DFT results

crystal, symmetry, case, functional, remark, eQV_zz/h at the ⁷⁵As nucleus [MHz], EFG asymmetry parameter η, atomic spin population (Voronoi partitioning) [electrons], s-projected spin magnetization within the atom's PAW sphere [electrons], spin-up minus spin-down p occupation in the atom's PAW sphere [electrons], d-projected spin magnetization within the atom's PAW sphere [electrons]
zincblende GaAs, F-43m, "complex formed by a vacant Ga site and an As antisite on the Ga site, charge 0, spin 1/2, about C1 symmetry, nucleus: As with 3 Ga at 2.41 to 2.45 Å, 3.67 Å from the atom with the most spin", HSE06, probably depends on the cell's size, -49.6, 0.14, 0.049, 0.005, 0.024, 0.001